Calculated properties

ZrCdZn (P63/mmc); r2SCAN (remark: the magnetic order is undecided); net magnetic moment μ 0.1 Bohr magnetons per atom
ZrTa3N3 (P63mc); r2SCAN; net magnetic moment μ 0.0 Bohr magnetons per atom
Ba6V2W2O17 (R-3m); r2SCAN; net magnetic moment μ 0.0 Bohr magnetons per atom
MgBeH4 (I-4); r2SCAN; net magnetic moment μ 0.0 Bohr magnetons per atom
Mg2FeO3 (C2/m); r2SCAN+U (remark: the magnetic order is undecided); net magnetic moment μ 0.7 Bohr magnetons per atom
Li3V3O8 (R-3m); r2SCAN+U; net magnetic moment μ 0.1 Bohr magnetons per atom
TiOsSb (P4/nmm); r2SCAN+rVV10; net magnetic moment μ 0.0 Bohr magnetons per atom
BiTh3Se4Br (Pm); HSEsol; net magnetic moment μ 0.0 Bohr magnetons per atom
Sr2Hf2Ta2O11 (P21/m); HSE06; net magnetic moment μ 0.0 Bohr magnetons per atom
LaScO3 (R3c); r2SCAN; net magnetic moment μ 0.0 Bohr magnetons per atom
KMgH2(BH4) (Cm); HSE06; net magnetic moment μ 0.0 Bohr magnetons per atom
LaMgIrIn4 (P4/mmm); r2SCAN; net magnetic moment μ 0.0 Bohr magnetons per atom
Ba2Ru3In (R-3m); r2SCAN (remark: the magnetic order is undecided); net magnetic moment μ 0.5 Bohr magnetons per atom
Be4In5Al3S16 (P-1); r2SCANh; net magnetic moment μ 0.0 Bohr magnetons per atom
KHg2 (P6/mmm); r2SCAN; net magnetic moment μ 0.0 Bohr magnetons per atom
ScNi2Ga (Fm-3m); PBE; net magnetic moment μ 0.0 Bohr magnetons per atom